CoAuCuSn3 (space group P-3m1) was studied in MACE-MPA-0 (machine-learned potential), where its formation energy equals -0.09 eV/atom.